Calculated properties

formula	case	functional	remark	result
Cl-covered Si(001)-2×1	reaction SiCl2(g) + Cl* → SiCl3* (insertion in a surface bond) at a surface Ge atom next to Si, 2.36 nm² cell	transition-state theory on ωB97M-V//r²SCAN+rVV10	not checked against measurements	log10 of the rate constant of crossing the barrier in s⁻¹ (from the adsorbed state, 800 °C) 9.9
OH-terminated α-quartz SiO2(0001) (geminal silanols, 9.7 OH/nm²)	etch step (*O)SiCl3 + HCl(g) + H2O(g) → *OH + H2O(g) + SiCl4(g) (HCl breaking the last Si-O back bond, with H2O as the proton's relay; once the site has reacted with 1 HCl), 1.44 nm² cell	transition-state theory on r²SCAN+rVV10	this method missed its lab check on barriers; a lower adsorbed state, with the proton already passed, may exist	log10 of the rate constant of crossing the barrier in s⁻¹ (from the adsorbed state, 25 °C) -6.8; log10 of the rate constant of crossing the barrier in s⁻¹ (from the adsorbed state, 250 °C) 1.5; log10 of the rate constant of crossing the barrier in s⁻¹ (from the adsorbed state, 600 °C) 5.9
Si(100)-(2×1):Cl with one Cl per dimer atom	etch step (*Si)2(*SiCl)SiCl → the surface without it + SiCl2(g) (SiCl2 leaving, with its neighbour's Cl; biaxially strained by -2%), 1.14 nm² cell	transition-state theory on HSE06-D3(BJ)//r²SCAN+rVV10	r2SCAN+rVV10 missed its lab check on barriers; for the first to leave a perfect terrace; the products lie above the transition state	log10 of the rate constant of crossing the barrier in s⁻¹ (25 °C) -65.2; log10 of the rate constant of crossing the barrier in s⁻¹ (250 °C) -30.5; log10 of the rate constant of crossing the barrier in s⁻¹ (600 °C) -12.0